{"formula": "BaPbCl₆", "sg": "#166", "xc": "GGA-PBEsol", "remark": "doubtful: the cell is unstable against strain in DFT", "elastic stiffness coefficient c11 [GPa]": 17.24, "elastic stiffness coefficient c12 [GPa]": 21.48, "elastic stiffness coefficient c13 [GPa]": 24.79, "elastic stiffness coefficient c33 [GPa]": 75.56, "elastic stiffness coefficient c44 [GPa]": 12.80}
{"formula": "MgTiO3", "sg": "R3m", "xc": "GGA-PBEsol", "remark": "doubtful: the cell is unstable against strain in DFT", "elastic stiffness coefficient c11 [GPa]": 181.9, "elastic stiffness coefficient c12 [GPa]": 155.7, "elastic stiffness coefficient c13 [GPa]": 56.76, "elastic stiffness coefficient c33 [GPa]": 197.3, "elastic stiffness coefficient c44 [GPa]": -760.4}
{"formula": "TaMg", "sg": "#221", "xc": "GGA-PBEsol", "remark": "doubtful: the cell is unstable against strain in DFT", "elastic stiffness coefficient c11 [GPa]": 72.09, "elastic stiffness coefficient c12 [GPa]": 133.1, "elastic stiffness coefficient c44 [GPa]": 88.87}
{"formula": "Si₅C₄Ge", "sg": "#156", "xc": "PET-OMAD-S (machine-learned potential)", "elastic stiffness coefficient c11 [GPa]": 325.5, "elastic stiffness coefficient c12 [GPa]": 99.97, "elastic stiffness coefficient c13 [GPa]": 17.06, "elastic stiffness coefficient c33 [GPa]": 149.5, "elastic stiffness coefficient c44 [GPa]": -495.1}
{"formula": "Ta5V2C6Si", "sg": "R3m", "xc": "PET-OMat-S (machine-learned potential)", "elastic stiffness coefficient c11 [GPa]": 433.4, "elastic stiffness coefficient c12 [GPa]": 176.8, "elastic stiffness coefficient c13 [GPa]": 173.8, "elastic stiffness coefficient c33 [GPa]": 397.1, "elastic stiffness coefficient c44 [GPa]": -1.67}
{"formula": "BiGaS3", "sg": "R3c", "case": "at 0.5 GPa", "xc": "PET-OMAD-S (machine-learned potential)", "elastic stiffness coefficient c11 [GPa]": 96.46, "elastic stiffness coefficient c12 [GPa]": 74.20, "elastic stiffness coefficient c13 [GPa]": 32.11, "elastic stiffness coefficient c33 [GPa]": 86.59, "elastic stiffness coefficient c44 [GPa]": 5.41}
{"formula": "Sr₂PbNbO₆", "sg": "#123", "xc": "SevenNet-l3i5 (machine-learned potential)", "elastic stiffness coefficient c11 [GPa]": 229.2, "elastic stiffness coefficient c12 [GPa]": 56.84, "elastic stiffness coefficient c13 [GPa]": 37.35, "elastic stiffness coefficient c33 [GPa]": 203.0, "elastic stiffness coefficient c44 [GPa]": -187.2}
{"formula": "Pd3In2", "sg": "R-3m", "xc": "PET-OMat-S (machine-learned potential)", "elastic stiffness coefficient c11 [GPa]": 179.6, "elastic stiffness coefficient c12 [GPa]": 96.60, "elastic stiffness coefficient c13 [GPa]": 65.64, "elastic stiffness coefficient c33 [GPa]": 108.6, "elastic stiffness coefficient c44 [GPa]": 9.62}
{"formula": "alpha-PbO", "sg": "P4/nmm", "xc": "rev-vdW-DF2", "elastic stiffness coefficient c11 [GPa]": 65.01, "elastic stiffness coefficient c12 [GPa]": 64.90, "elastic stiffness coefficient c13 [GPa]": 15.42, "elastic stiffness coefficient c33 [GPa]": 19.20, "elastic stiffness coefficient c44 [GPa]": 16.77}
{"formula": "fluorite-type Al2Cu", "sg": "Fm-3m", "xc": "EAM (force field)", "elastic stiffness coefficient c11 [GPa]": 121.6, "elastic stiffness coefficient c12 [GPa]": 83.69, "elastic stiffness coefficient c44 [GPa]": -6.83}
{"formula": "CsP₄F₁₃", "sg": "#82", "xc": "SevenNet-l3i5 (machine-learned potential)", "elastic stiffness coefficient c11 [GPa]": 5.82, "elastic stiffness coefficient c12 [GPa]": 8.79, "elastic stiffness coefficient c13 [GPa]": 6.61, "elastic stiffness coefficient c33 [GPa]": 19.71, "elastic stiffness coefficient c44 [GPa]": 4.48}
{"formula": "Hf₂N₂O", "sg": "#164", "xc": "GGA-PBEsol", "remark": "doubtful: the cell is unstable against strain in DFT", "elastic stiffness coefficient c11 [GPa]": 361.8, "elastic stiffness coefficient c12 [GPa]": 228.7, "elastic stiffness coefficient c13 [GPa]": 144.9, "elastic stiffness coefficient c33 [GPa]": 225.1, "elastic stiffness coefficient c44 [GPa]": 106.9}